First-principles data

Formula, Case, Method, Remark, ⁹¹Zr quadrupole coupling constant C_Q [MHz]
monoclinic ZrO₂, "calcium–carbon complex (Ca_{Zr}–C_{O}), charge -1, spin 1/2, on the O site with 3 Zr at a mean 2.09 Å, about C1 symmetry, nucleus: Zr with 6 O at 2.05 to 2.31 Å and 1 C at 2.25 Å, 2.25 Å from the atom with the most spin", DD-PBE0 on HSE06 geometries, "the sign means little, as η is near 1", -27.7